Computed values

When MgZnSi2P4 [I-4] is calculated with r²SCAN+rVV10, without spin-orbit coupling, over all directions, the m_e* is 0.35 mₑ. We ran r²SCAN+rVV10, without spin-orbit coupling, over all directions on Ca4ZnO5 [I4] and found that its m_e* is 0.45 mₑ. When CuTaO3 [R-3c] is calculated with r²SCAN, without spin-orbit coupling, over all directions, the m_e* is 0.63 mₑ. When Ba2InAlO5 [P63/mmc] is calculated with HSE06 with spin-orbit coupling where it matters, over all directions, the m_e* is 0.47 mₑ. When chalcopyrite cadmium silicon arsenide is calculated with r²SCAN, without spin-orbit coupling, over all directions, the m_e* is 0.09 mₑ. When BiPS4 (bismuth thiophosphate) [Ibca] is calculated with r²SCAN+rVV10, without spin-orbit coupling, over all directions, the m_e* is 0.49 mₑ. When CaCu2O4 [I41/a] is calculated with HSE06 with spin-orbit coupling where it matters, over all directions, the m_e* is 2.11 mₑ. We ran r²SCAN, without spin-orbit coupling, over all directions on Sr3Al2O6 [I4/mmm] and found that its m_e* is 0.68 mₑ. When CaGa4O7 [C2/c] is calculated with r²SCAN, without spin-orbit coupling, over all directions, the m_e* is 0.38 mₑ. When KInCr2O8 [R-3] is calculated with r²SCAN+rVV10, without spin-orbit coupling, over all directions, the m_e* is 3.07 mₑ. We ran HSE06 with spin-orbit coupling where it matters, over all directions on Cu2MgSnTe4 [I-42m] (carriers: electrons) and found that its m_e* is 0.19 mₑ. We ran HSE06 with spin-orbit coupling where it matters, over all directions on BaNb2O6 [Pbam] and found that its m_e* is 1.16 mₑ.